[TASK] V_O complex with 2 N replacing 2 neighboring O, near the a-HfO2/a-InGa3Zn2O8 interface, within non-crystalline HfO2, 0.2 Å from interface no. 1 (remark: one site in one model; the glass itself may hold the carrier; includes a wider rearrangement of the stack; the same calculation in HSE06 missed its lab check): thermodynamic charge-state transition energy (+2/0) measured from the valence band top of amorphous InGa3Zn2O8 = 1.80 eV